Calculated properties

Within scalar-relativistic LDA, an isolated neutral Co–Pt atom pair (lowest-energy electronic solution found, vs. two non-interacting atoms) (remark: not checked against measurements) is found to have a potential energy of interaction with the atoms 0.35 Å apart of 7488.0 eV, a potential energy of interaction with the atoms 0.4 Å apart of 5063.7 eV, a potential energy of interaction with the atoms 0.45 Å apart of 3547.1 eV, a potential energy of interaction with the atoms 0.5 Å apart of 2551.0 eV, a potential energy of interaction with the atoms 0.6 Å apart of 1361.4 eV and a potential energy of interaction with the atoms 0.7 Å apart of 737.5 eV.
an isolated neutral Co–Tc atom pair (lowest-energy electronic solution found, vs. two non-interacting atoms) was studied in scalar-relativistic CCSD(T) (remark: not checked against measurements), where its potential energy of interaction with the atoms 0.3 Å apart equals 7531.9 eV, its potential energy of interaction with the atoms 0.35 Å apart equals 5049.9 eV, its potential energy of interaction with the atoms 0.4 Å apart equals 3512.9 eV, its potential energy of interaction with the atoms 0.45 Å apart equals 2502.4 eV, its potential energy of interaction with the atoms 0.5 Å apart equals 1831.8 eV and its potential energy of interaction with the atoms 0.6 Å apart equals 1003.1 eV.
an isolated neutral K–Ta atom pair (lowest-energy electronic solution found, vs. two non-interacting atoms) was studied in scalar-relativistic Hartree-Fock (remark: not checked against measurements), where its potential energy of interaction with the atoms 0.3 Å apart equals 7990.9 eV, its potential energy of interaction with the atoms 0.35 Å apart equals 5332.9 eV, its potential energy of interaction with the atoms 0.4 Å apart equals 3672.8 eV, its potential energy of interaction with the atoms 0.45 Å apart equals 2572.3 eV, its potential energy of interaction with the atoms 0.5 Å apart equals 1841.2 eV and its potential energy of interaction with the atoms 0.6 Å apart equals 1015.9 eV.
an isolated pair of neutral C and Au atoms (lowest electronic state found, relative to the separate atoms) was studied in scalar-relativistic PBE0 (remark: not checked against measurements), where its potential energy of interaction with the atoms 1.1 Å apart equals 25.87 eV, its potential energy of interaction with the atoms 1.2 Å apart equals 13.93 eV, its potential energy of interaction with the atoms 1.3 Å apart equals 6.611 eV, its potential energy of interaction with the atoms 1.4 Å apart equals 2.172 eV, its potential energy of interaction with the atoms 1.5 Å apart equals -0.443 eV and its potential energy of interaction with the atoms 1.6 Å apart equals -1.900 eV.
Within scalar-relativistic ωB97M-V, an isolated neutral Mg–Lu atom pair (lowest-energy electronic solution found, vs. two non-interacting atoms) (remark: not checked against measurements) is found to have a potential energy of interaction with the atoms 0.25 Å apart of 8134.5 eV, a potential energy of interaction with the atoms 0.3 Å apart of 5185.2 eV, a potential energy of interaction with the atoms 0.35 Å apart of 3433.3 eV, a potential energy of interaction with the atoms 0.4 Å apart of 2372.1 eV, a potential energy of interaction with the atoms 0.45 Å apart of 1693.2 eV and a potential energy of interaction with the atoms 0.5 Å apart of 1232.0 eV.
Within scalar-relativistic PBE0, an isolated pair of neutral Ca and In atoms (lowest electronic state found, relative to the separate atoms) (remark: not checked against measurements) is found to have a potential energy of interaction with the atoms 2 Å apart of 4.297 eV, a potential energy of interaction with the atoms 2.2 Å apart of 1.957 eV, a potential energy of interaction with the atoms 2.4 Å apart of 0.720 eV, a potential energy of interaction with the atoms 2.6 Å apart of 0.134 eV and a potential energy of interaction with the atoms 2.8 Å apart of -0.306 eV.
Within scalar-relativistic Hartree-Fock, an isolated neutral Cd–Bi atom pair (lowest-energy electronic solution found, vs. two non-interacting atoms) (remark: not checked against measurements) is found to have a potential energy of interaction with the atoms 0.9 Å apart of 552.2 eV, a potential energy of interaction with the atoms 1 Å apart of 355.7 eV and a potential energy of interaction with the atoms 1.1 Å apart of 231.4 eV.
Within scalar-relativistic MP2, an isolated neutral P–Ru atom pair (lowest-energy electronic solution found, vs. two non-interacting atoms) (remark: not checked against measurements) is found to have a potential energy of interaction with the atoms 1.8 Å apart of -3.790 eV.
Within scalar-relativistic ωB97M-V, an isolated neutral Al–Pt atom pair (lowest-energy electronic solution found, vs. two non-interacting atoms) (remark: not checked against measurements; lacks spin-orbit coupling, which matters here) is found to have a potential energy of interaction with the atoms 0.9 Å apart of 184.8 eV, a potential energy of interaction with the atoms 1 Å apart of 116.7 eV, a potential energy of interaction with the atoms 1.1 Å apart of 72.39 eV, a potential energy of interaction with the atoms 1.2 Å apart of 44.57 eV, a potential energy of interaction with the atoms 1.3 Å apart of 26.90 eV and a potential energy of interaction with the atoms 1.4 Å apart of 15.54 eV.
Within scalar-relativistic CCSD(T), an isolated neutral Ca–W atom pair (lowest-energy electronic solution found, vs. two non-interacting atoms) (remark: not checked against measurements) is found to have a potential energy of interaction with the atoms 0.45 Å apart of 2704.7 eV, a potential energy of interaction with the atoms 0.5 Å apart of 1937.6 eV, a potential energy of interaction with the atoms 0.6 Å apart of 1066.6 eV, a potential energy of interaction with the atoms 0.7 Å apart of 622.0 eV, a potential energy of interaction with the atoms 0.8 Å apart of 370.4 eV and a potential energy of interaction with the atoms 0.9 Å apart of 226.2 eV.
an isolated neutral Li–Ag atom pair (lowest-energy electronic solution found, vs. two non-interacting atoms) was studied in scalar-relativistic Hartree-Fock (remark: not checked against measurements), where its potential energy of interaction with the atoms 1.4 Å apart equals 5.599 eV, its potential energy of interaction with the atoms 1.5 Å apart equals 3.772 eV, its potential energy of interaction with the atoms 1.6 Å apart equals 2.499 eV, its potential energy of interaction with the atoms 1.8 Å apart equals 0.936 eV and its potential energy of interaction with the atoms 2 Å apart equals 0.116 eV.
Within scalar-relativistic PBE0, an isolated pair of neutral Cl and Cr atoms (lowest electronic state found, relative to the separate atoms) (remark: not checked against measurements) is found to have a potential energy of interaction with the atoms 0.2 Å apart of 7849.8 eV, a potential energy of interaction with the atoms 0.25 Å apart of 5004.1 eV, a potential energy of interaction with the atoms 0.3 Å apart of 3281.1 eV, a potential energy of interaction with the atoms 0.35 Å apart of 2237.7 eV, a potential energy of interaction with the atoms 0.4 Å apart of 1574.5 eV and a potential energy of interaction with the atoms 0.45 Å apart of 1136.2 eV.
an isolated neutral Cl–Zn atom pair (lowest-energy electronic solution found, vs. two non-interacting atoms) was studied in scalar-relativistic PBE0 (remark: not checked against measurements), where its potential energy of interaction with the atoms 0.5 Å apart equals 988.7 eV, its potential energy of interaction with the atoms 0.6 Å apart equals 542.0 eV, its potential energy of interaction with the atoms 0.7 Å apart equals 301.0 eV, its potential energy of interaction with the atoms 0.8 Å apart equals 176.8 eV, its potential energy of interaction with the atoms 0.9 Å apart equals 109.6 eV and its potential energy of interaction with the atoms 1 Å apart equals 70.26 eV.
Within scalar-relativistic ωB97M-V, an isolated neutral Se–Sn atom pair (lowest-energy electronic solution found, vs. two non-interacting atoms) (remark: not checked against measurements) is found to have a potential energy of interaction with the atoms 2.2 Å apart of -4.239 eV.
an isolated neutral Fe–Rb atom pair (lowest-energy electronic solution found, vs. two non-interacting atoms) was studied in scalar-relativistic CCSD(T) (remark: not checked against measurements; less sure, as one determinant describes the pair poorly), where its potential energy of interaction with the atoms 1.5 Å apart equals 13.21 eV and its potential energy of interaction with the atoms 1.6 Å apart equals 9.052 eV.
Within scalar-relativistic ωB97M-V, an isolated neutral P–Sn atom pair (lowest-energy electronic solution found, vs. two non-interacting atoms) (remark: not checked against measurements) is found to have a potential energy of interaction with the atoms 0.6 Å apart of 817.8 eV, a potential energy of interaction with the atoms 0.7 Å apart of 498.4 eV, a potential energy of interaction with the atoms 0.8 Å apart of 300.4 eV, a potential energy of interaction with the atoms 0.9 Å apart of 185.0 eV, a potential energy of interaction with the atoms 1 Å apart of 117.6 eV and a potential energy of interaction with the atoms 1.1 Å apart of 76.89 eV.